r2SCAN+rVV10 on rescaled r2SCAN geometries run on WN (Pm-3m), Br trapped at a vacancy of N (remark: not checked against measurements; the lowest interstitial has a host atom off its site, which may take a high barrier to reach; in the undisturbed crystal it would dissolve less, bind to vacancies much more strongly and perhaps move faster; the small cell strains the interstitial, raising its energy; the small cell strains the trapped impurity, raising its energy) finished: log10 of the vacancy concentration per host atom required to trap 50% of the Br at 100 °C = -39.3, log10 of the vacancy concentration per host atom required to trap 50% of the Br at 400 °C = -21.4, log10 of the vacancy concentration per host atom required to trap 50% of the Br at 800 °C = -13.1
r2SCAN+rVV10 on rescaled r2SCAN geometries run on W (Pm-3n), vacancy-trapped bromine, energetically most favorable W site (remark: not checked against measurements) finished: log10 of the vacancy concentration per host atom required to trap 50% of the Br at 100 °C = -109.5, log10 of the vacancy concentration per host atom required to trap 50% of the Br at 400 °C = -61.0, log10 of the vacancy concentration per host atom required to trap 50% of the Br at 800 °C = -38.6